Simulation summary

Ga2MgTe4 (I-4) | HSE06 with spin–orbit coupling | undoped conductivity over relaxation time (900 K): 4.7e-05 ×10¹⁸ per Ω m s